DFT results

Crystal & Symmetry & Method & Result & experimental value \\
\hline
InPb & #166 & PBE & cell parameter a 3.502 Å; c lattice constant 16.94 Å; density 8.918 g/cm^3; average nearest-neighbour interatomic distance 3.473 Å & - \\
LiOH & #129 & PBE+D3(BJ) & cell parameter a 3.507 Å; density 1.592 g/cm^3; average nearest-neighbour interatomic distance 1.295 Å; smallest first-neighbour distance of oxygen 0.970 Å; distance from oxygen to the furthest atom in its first coordination sphere 0.970 Å & a = 3.55, c = 4.33 Å (PH4I type (B10)), density = 1.46 g/cm³ \\